CoNi₄Si₁₀ [No. 166] was studied in GFN1-xTB (tight binding), where its volume equals 14.6 Å³/atom.

Within GGA-PBEsol, GaB₃P₄ [No. 8] is found to have a calculated smallest direct gap of 0.647 eV.

Within GGA-PBEsol, TaNbO5 [P2/m] (+1.5% biaxial strain in the (001) plane) is found to have a longest distance from O to its first shell of neighbours of 2.168 Å and a strain normal to the (001) plane of -1.387 %.

TiTaGe₂Si₂ [No. 22] (+4.5% shear strain between [010] and [001]) was studied in TPSS, where its density of states within about 0.2 eV of the Fermi level equals 0.276 states/eV per atom, its energy relative to the unstrained cell equals 8.428 meV/atom and its shear stress equals 3.997 GPa.

MoReS₂Te₂ [No. 44] was studied in GGA-PBE, where its density of states within about 0.4 eV of the Fermi level equals 0.384 states/eV per atom.

Al₃AsSb₂ [No. 156] was studied in GGA-PBEsol, where its shear modulus (Hill average) equals 30.53 GPa, its Young's modulus (Hill average) equals 77.97 GPa, its elastic constant C11 equals 102.3 GPa, its elastic constant C12 equals 39.37 GPa and its elastic constant C13 equals 29.80 GPa.

Within PBE+D3(BJ), Bi3Te2Se [P-3m1] (on the lattice of Bi3Te2S) is found to have a mean distance to the nearest neighbour of 3.020 Å and a mean distance from the Se site to its 3 nearest neighbours of 2.882 Å.

Within GW (G0W0 from PBE), cubic mercuric fluoride (at 2.5 GPa) is found to have a calculated band gap of 2.58 eV.